First-principles data

We ran HSE06 on r²SCAN geometries on an O atom (bonded to 2 In and 2 Zn; 3.92 Å from the defect) at interstitial H (charge +1; as a hydroxyl; nearest metals In at 2.4 Å, In at 2.6 Å, Ga at 2.9 Å, Ga at 3.0 Å and Zn at 3.2 Å) in low-density a-InGaZnO4 (ρ = 5.24 g/cm³) (remark: such values missed their lab check; a learned potential made the glass) and found that its ¹⁷O C_Q is 1.79 MHz.
When an inhibitor layer of aniline (bound by aniline → C6H6N* + H*, opening a bond of the surface) on methylated amorphous SiO2 with 2.8 Si-CH3/nm² and 1.4 OH/nm² (model of SiOCH) (1.45 nm² cell) is calculated with optB88-vdW//r²SCAN+rVV10 (remark: r2SCAN+rVV10 missed its lab check on layers' densities and losses; one patch of a glass that a learned potential made; sensitive to the site; the slab may have a lower form; this layer may not form), the incremental reaction energy per molecule from 0 to 0.7 molecules per nm² is -1.04 eV, the incremental reaction energy per molecule from 0.7 to 1.4 molecules per nm² is -0.81 eV, the incremental reaction energy per molecule from 1.4 to 2.1 molecules per nm² is -0.54 eV, the incremental reaction energy per molecule from 2.1 to 2.8 molecules per nm² is -0.36 eV, the incremental reaction energy per molecule from 2.8 to 3.4 molecules per nm² is -0.58 eV and the incremental reaction energy per molecule from 3.4 to 4.1 molecules per nm² is -0.36 eV.